First-principles data

According to r2SCAN meta-GGA, tetragonal SiGe [P4$_1$22] has an a of 5.550 angstrom and a lattice constant c of 5.547 angstrom.

According to r2SCAN meta-GGA, a substitutional Ge impurity at the As site (site 2 of 3) in tetragonal La$_2$MnCo$_3$As$_4$ [P$\bar{4}$m2] (1 in 16) (remark: not the ground state) has an a of 4.207 angstrom, a lattice constant c of 9.943 angstrom, a mean dopant-site bond length (CN = 4) of 2.375 angstrom and a change in cell volume per atom of 0.066 %.

According to r2SCAN meta-GGA, a substitutional Se impurity at the P site (site 5 of 5) in monoclinic InGa$_5$P$_5$As [Cm] (1 in 15) has an a of 13.33 angstrom, a length of lattice vector b of 3.910 angstrom, a lattice constant c of 11.21 angstrom, a mean dopant-site bond length (CN = 4) of 2.589 angstrom and a change in cell volume per atom of 0.873 %.

At the r2SCAN+D3(BJ) level, Fe substituting for V (next to 6 Se) in Mo2V2S3Se5 [P3m1] (1 in 6) (remark: doubtful) shows an a of 3.250 angstrom, a lattice constant c of 25.13 angstrom, a mean dopant-site bond length (CN = 6) of 2.413 angstrom and a change in cell volume per atom of -0.824 %.

According to r2SCAN meta-GGA, RbKAuBi [Ama2] has an a of 6.965 angstrom, a length of lattice vector b of 7.945 angstrom and a lattice constant c of 10.95 angstrom.

According to r2SCAN meta-GGA, a substitutional Ti impurity at the Hf site in tetragonal YHfIr$_2$ [P4/mmm] (1 in 8) has an a of 3.198 angstrom, a lattice constant c of 7.232 angstrom, a mean dopant-site bond length (CN = 8) of 2.726 angstrom and a change in cell volume per atom of -0.900 %.

According to DFT (PBEsol), a substitutional Cr impurity at the Ge site in tetragonal FeGe$_2$ [I4/mcm] (1 in 16) has an a of 5.805 angstrom, a lattice constant c of 4.860 angstrom, a mean dopant-site bond length (CN = 15) of 2.823 angstrom and a change in cell volume per atom of -0.437 %.

According to DFT (PBEsol), a (110) film of MgY2Ag (about 10 Å thick) has an a of 5.197 angstrom, a length of lattice vector b of 7.265 angstrom, a mean NN distance of 3.043 angstrom and a thickness d from the bottommost to the topmost atom of 7.960 angstrom.

At the r2SCAN meta-GGA level, trigonal PdNi$_3$Au$_3$In$_3$ [P3m1] shows an a of 4.324 angstrom and a lattice constant c of 10.67 angstrom.

According to HSE06 hybrid DFT, a substitutional P impurity at the S site in orthorhombic CsAuS [Cmcm] (1 in 8) has an a of 7.118 angstrom, a length of lattice vector b of 8.605 angstrom, a lattice constant c of 6.984 angstrom, a mean dopant-site bond length (CN = 2) of 2.302 angstrom and a change in cell volume per atom of 0.643 %.

At the r2SCAN meta-GGA level, a substitutional Ca impurity at the Mg site in orthorhombic SrMg$_2$Rh [Cmcm] (1 in 16) shows an a of 4.350 angstrom, a length of lattice vector b of 11.27 angstrom, a lattice constant c of 8.105 angstrom, a mean dopant-site bond length (CN = 6) of 2.988 angstrom and a change in cell volume per atom of 1.407 %.

At the r2SCAN meta-GGA level, a substitutional Sn impurity at the Si site in orthorhombic Ta$_5$B$_2$Si [Fmmm] (1 in 4) shows an a of 8.846 angstrom, a length of lattice vector b of 8.849 angstrom, a lattice constant c of 11.63 angstrom, a mean dopant-site bond length (CN = 10) of 2.777 angstrom and a change in cell volume per atom of 1.990 %.